In on W's site in amorphous WN (mean over sites) was studied in RPBE on r²SCAN geometries (remark: not checked against measurements; a learned potential made the glass; only 1 site gave a value; sites were chosen for an easy hop of the host's atom), where its defect-pair binding energy with a neighbouring V_W (positive: attractive, negative: repulsive) equals 0.47 eV and its vacancy-hop activation energy relative to W self-diffusion (migration barrier difference minus binding energy) equals -1.86 eV.
Al on W's site in amorphous W4N (mean over sites) was studied in RPBE on r²SCAN geometries (remark: not checked against measurements; a learned potential made the glass; sites were chosen for an easy hop of the host's atom), where its defect-pair binding energy with a neighbouring V_W (positive: attractive, negative: repulsive) equals 0.19 eV, its migration energy for exchange with a neighbouring W vacancy equals 0.36 eV and its vacancy-hop activation energy relative to W self-diffusion (migration barrier difference minus binding energy) equals -0.63 eV.
Rh on W's site in amorphous WSi2 (mean over sites) was studied in RPBE on r²SCAN geometries (remark: not checked against measurements; a learned potential made the glass; sites were chosen for an easy hop of the host's atom), where its defect-pair binding energy with a neighbouring V_W (positive: attractive, negative: repulsive) equals 0.31 eV, its migration energy for exchange with a neighbouring W vacancy equals 1.59 eV and its vacancy-hop activation energy relative to W self-diffusion (migration barrier difference minus binding energy) equals -0.95 eV.
Mo substituting for W in amorphous Ru46W28N26 (sample mean, one value per site) was studied in PBEsol on r²SCAN geometries (remark: not checked against measurements; a learned potential made the glass; only 2 sites gave a value; sites were chosen for an easy hop of the host's atom), where its defect-pair binding energy with a neighbouring V_W (positive: attractive, negative: repulsive) equals -0.04 eV, its migration energy for exchange with a neighbouring W vacancy equals 1.09 eV and its vacancy-hop activation energy relative to W self-diffusion (migration barrier difference minus binding energy) equals -0.16 eV.
Within PBEsol on r²SCAN geometries, Sn substituting for W in amorphous W2C (sample mean, one value per site) (remark: not checked against measurements; a learned potential made the glass; some hops differ from the host atom's; only 2 sites gave a value; sites were chosen for an easy hop of the host's atom) is found to have a defect-pair binding energy with a neighbouring V_W (positive: attractive, negative: repulsive) of 0.13 eV.
Within PBEsol on r²SCAN geometries, Rh substituting for W in amorphous W50Si20N30 (sample mean, one value per site) (remark: not checked against measurements; a learned potential made the glass; sites were chosen for an easy hop of the host's atom) is found to have a defect-pair binding energy with a neighbouring V_W (positive: attractive, negative: repulsive) of 0.32 eV and a vacancy-hop activation energy relative to W self-diffusion (migration barrier difference minus binding energy) of -1.04 eV.
Be substituting for W in amorphous WN (sample mean, one value per site) was studied in RPBE on r²SCAN geometries (remark: not checked against measurements; a learned potential made the glass; some hops differ from the host atom's; only 2 sites gave a value; sites were chosen for an easy hop of the host's atom), where its defect-pair binding energy with a neighbouring V_W (positive: attractive, negative: repulsive) equals 0.29 eV.
Ir substituting for W in amorphous W39Si23N38 (sample mean, one value per site) was studied in PBEsol on r²SCAN geometries (remark: not checked against measurements; a learned potential made the glass; sites were chosen for an easy hop of the host's atom), where its defect-pair binding energy with a neighbouring V_W (positive: attractive, negative: repulsive) equals -0.25 eV, its migration energy for exchange with a neighbouring W vacancy equals 1.36 eV and its vacancy-hop activation energy relative to W self-diffusion (migration barrier difference minus binding energy) equals 0.05 eV.
Sb substituting for W in amorphous W2N (sample mean, one value per site) was studied in PBEsol on r²SCAN geometries (remark: not checked against measurements; a learned potential made the glass; sites were chosen for an easy hop of the host's atom), where its defect-pair binding energy with a neighbouring V_W (positive: attractive, negative: repulsive) equals 0.69 eV.
Within r2SCAN, Ir on W's site in amorphous W64B20N16 (mean over sites) (remark: not checked against measurements; a learned potential made the glass; sites were chosen for an easy hop of the host's atom) is found to have a defect-pair binding energy with a neighbouring V_W (positive: attractive, negative: repulsive) of 0.12 eV, a migration energy for exchange with a neighbouring W vacancy of 0.84 eV and a vacancy-hop activation energy relative to W self-diffusion (migration barrier difference minus binding energy) of -0.17 eV.
Al on W's site in amorphous Ta40W35Si25 (mean over sites) was studied in PBEsol on r²SCAN geometries (remark: not checked against measurements; a learned potential made the glass; only 1 site gave a value; sites were chosen for an easy hop of the host's atom), where its defect-pair binding energy with a neighbouring V_W (positive: attractive, negative: repulsive) equals 0.08 eV, its migration energy for exchange with a neighbouring W vacancy equals 1.76 eV and its vacancy-hop activation energy relative to W self-diffusion (migration barrier difference minus binding energy) equals -1.06 eV.
Bi substituting for W in amorphous WN (sample mean, one value per site) was studied in r2SCAN (remark: not checked against measurements; a learned potential made the glass; some hops differ from the host atom's; only 2 sites gave a value; sites were chosen for an easy hop of the host's atom), where its defect-pair binding energy with a neighbouring V_W (positive: attractive, negative: repulsive) equals 1.06 eV.